First-principles data

methylated amorphous SiO2 (a model of SiOCH), with 2.8 Si-CH3 and 1.4 OH per nm², HfCl4 adsorbed, 1.45 nm² cell, gas at 10 Pa by transition-state theory on rev-vdW-DF2//r2SCAN+rVV10 (remark: not checked against measurements; one patch of a glass that a learned potential made; the slab may have a lower form) => log₁₀ of the equilibrium fractional surface coverage of the undissociated molecule at 250 °C, reactions excluded -5.9
amorphous Si3N4 film surface with NH2 and NH site densities of 4.3 and 4.3 nm⁻², respectively, dicarbonyl(cyclopentadienyl)(ethyl)ruthenium adsorbed on a full inhibitor layer of acetic acid (bound by AcOH + NH2* → C2H3O2* + NH3; 4.3 per nm²), less one molecule per cell,, cell footprint 1.16 nm², gas pressure set to 10 Pa by transition-state theory on optB88-vdW//r2SCAN+rVV10 (remark: not checked against measurements; one patch of a glass that a learned potential made; the slab has a lower form; with estimated vibrations) => log₁₀ of the equilibrium fractional surface coverage of the undissociated molecule at 250 °C, reactions excluded -5.0